Simulation summary

compound  space group  functional  result
Hf3PN  Cmcm, no. 63  DFT (r2SCAN)  nearest neighbours (Hf–N) 2.19 Å; nearest neighbours (Hf–P) 2.59 Å
Na4LiCe3Se8  R-3m  r2SCAN+rVV10  nearest neighbours (Ce–Se) 2.87 Å; nearest neighbours (Li–Se) 2.90 Å; nearest neighbours (Na–Se) 2.99 Å
intermetallic Ti2Cr3Mn  R-3m, no. 166  DFT (r2SCAN)  nearest neighbours (Cr–Cr) 2.39 Å; nearest neighbours (Cr–Mn) 2.42 Å; nearest neighbours (Ti–Mn) 2.81 Å
YNi4P3  P4/mmm  DFT (r2SCAN)  nearest neighbours (Ni–P) 2.24 Å; nearest neighbours (Y–P) 2.93 Å
intermetallic PtInGa2  Cmcm, no. 63  DFT (r2SCAN)  nearest neighbours (Pt–In) 2.65 Å; nearest neighbours (Ga–Ga) 2.66 Å
intermetallic Fe3Ni6Ga  P21/m, no. 11  DFT (r2SCAN)  nearest neighbours (Ni–Ni) 2.41 Å; nearest neighbours (Ni–Ga) 2.43 Å; nearest neighbours (Fe–Ni) 2.45 Å
La2Mg6Ge3 (lanthanum magnesium germanide)  P-62m, no. 189  DFT (r2SCAN)  nearest neighbours (Mg–Ge) 2.65 Å; nearest neighbours (La–Ge) 3.36 Å
TaNi7As2 (tantalum nickel arsenide)  I4/mmm, no. 139  DFT (r2SCAN)  nearest neighbours (Ni–As) 2.34 Å; nearest neighbours (Ni–Ni) 2.56 Å; nearest neighbours (Ta–Ni) 2.56 Å
C10H16F6N10O2Si  P-1, no. 2  r2SCAN+rVV10  nearest neighbours (O–H) 0.97 Å; nearest neighbours (N–H) 1.02 Å; nearest neighbours (C–H) 1.08 Å; nearest neighbours (C–N) 1.31 Å; nearest neighbours (Si–F) 1.68 Å
barium digermanide (BaGe2)  P-3m1, no. 164  DFT (r2SCAN)  nearest neighbours (Ge–Ge) 2.62 Å; nearest neighbours (Ba–Ge) 3.31 Å
VOI2Br  C2/m, no. 12  r2SCAN+rVV10  nearest neighbours (V–O) 1.78 Å; nearest neighbours (V–Br) 2.33 Å; nearest neighbours (V–I) 2.63 Å
Pa2PBr2  C2/m, no. 12  r2SCAN+rVV10  nearest neighbours (Pa–P) 2.72 Å; nearest neighbours (Pa–Br) 3.00 Å
Cs2Mg3NpF12 (cesium magnesium neptunium fluoride)  R-3m, no. 166  r2SCAN+U  nearest neighbours (Mg–F) 1.94 Å; nearest neighbours (Np–F) 2.19 Å; nearest neighbours (Cs–F) 3.24 Å
intermetallic Ni2Zn  C2/m, no. 12  DFT (r2SCAN)  nearest neighbours (Ni–Ni) 2.44 Å; nearest neighbours (Ni–Zn) 2.48 Å
Fr3Sn2Br9 (francium tin bromide)  P-3m1, no. 164  r2SCAN+rVV10  nearest neighbours (Sn–Br) 2.65 Å; nearest neighbours (Fr–Br) 3.87 Å
intermetallic V3Rh4Pd  Pmma, no. 51  DFT (r2SCAN)  nearest neighbours (V–Rh) 2.63 Å; nearest neighbours (Rh–Pd) 2.64 Å
Y4Cu5As8  Amm2  DFT (r2SCAN)  nearest neighbours (Cu–As) 2.34 Å; nearest neighbours (Y–As) 2.96 Å
intermetallic MnCo5Al6  Cmmm, no. 65  DFT (r2SCAN)  nearest neighbours (Co–Al) 2.42 Å; nearest neighbours (Mn–Al) 2.54 Å
K2Mo2O7  C2/m  DFT (r2SCAN)  nearest neighbours (Mo–O) 1.74 Å; nearest neighbours (K–O) 2.71 Å
V2MoSe2S4  P3m1, no. 156  r2SCAN+rVV10  nearest neighbours (V–S) 2.37 Å; nearest neighbours (Mo–Se) 2.51 Å
La20Co8C12Te7  Fm-3m, no. 225  DFT (r2SCAN)  nearest neighbours (Co–C) 1.88 Å; nearest neighbours (La–C) 2.57 Å; nearest neighbours (La–Te) 3.38 Å
CuMn2O6 (copper manganese oxide)  P-31m, no. 162  r2SCAN+U+rVV10  nearest neighbours (Mn–O) 1.90 Å; nearest neighbours (Cu–O) 1.97 Å
Ti4Zn2CN  P-3m1, no. 164  DFT (r2SCAN)  nearest neighbours (Ti–N) 2.08 Å; nearest neighbours (Ti–C) 2.09 Å; nearest neighbours (Ti–Zn) 2.82 Å
Sr3P2S8  P-3m1, no. 164  DFT (r2SCAN)  nearest neighbours (P–S) 2.00 Å; nearest neighbours (Sr–S) 2.90 Å
Ti4AlGe6Si  I-4m2, no. 119  DFT (r2SCAN)  nearest neighbours (Al–Ge) 2.58 Å; nearest neighbours (Ge–Ge) 2.58 Å; nearest neighbours (Ge–Si) 2.58 Å; nearest neighbours (Ti–Ge) 2.62 Å
Fr2LiMnO4 (francium lithium manganese oxide)  Cmc21, no. 36  r2SCAN+U  nearest neighbours (Mn–O) 1.69 Å; nearest neighbours (Li–O) 1.95 Å; nearest neighbours (Fr–O) 3.12 Å
Ag9AlS6 (silver aluminum sulfide)  P1, no. 1  DFT (r2SCAN)  nearest neighbours (Al–S) 2.24 Å; nearest neighbours (Ag–S) 2.47 Å
Rb3Mn4F12 (rubidium manganese fluoride)  Im-3m, no. 229  r2SCAN+U  nearest neighbours (Mn–F) 2.08 Å; nearest neighbours (Rb–F) 2.88 Å
TlICl5  C2/c, no. 15  r2SCAN+rVV10  nearest neighbours (I–Cl) 2.50 Å; nearest neighbours (Tl–Cl) 2.58 Å
RbNpPo2  R-3m, no. 166  r2SCAN+rVV10  nearest neighbours (Np–Po) 3.26 Å; nearest neighbours (Rb–Po) 3.70 Å
intermetallic TaV2Ga2  C2/m, no. 12  DFT (r2SCAN)  nearest neighbours (V–Ga) 2.63 Å; nearest neighbours (Ta–V) 2.66 Å
C17H16N2O4S  P-1, no. 2  r2SCAN+rVV10  nearest neighbours (H–N) 1.02 Å; nearest neighbours (C–H) 1.08 Å; nearest neighbours (C–O) 1.22 Å; nearest neighbours (C–N) 1.30 Å; nearest neighbours (C–C) 1.38 Å; nearest neighbours (C–S) 1.71 Å